Computed values

When RuCl2(CO) adsorbed on Al/Ru-terminated RuAl(110) is calculated with rev-vdW-DF2, the smallest bond length between Ru of the adsorbate and Al of the surface is 2.40 angstrom, the shortest ruthenium-ruthenium bond from adsorbate to surface is 2.75 angstrom, the smallest bond length between C of the adsorbate and Ru of the surface is 2.04 angstrom, the smallest bond length between C of the adsorbate and Al of the surface is 2.34 angstrom, the smallest bond length between O of the adsorbate and Ru of the surface is 2.27 angstrom and the smallest bond length between Cl of the adsorbate and Ru of the surface is 2.44 angstrom.